{"formula": "LiC2S2", "sg": "C2/m", "xc": "MACE-MPA-0 (machine-learned potential)", "remark": "doubtful: it relaxed to a cell whose proportions differ from the given one's by over 8%; without LO-TO splitting", "top zone-centre optical mode [cm^-1]": 1347}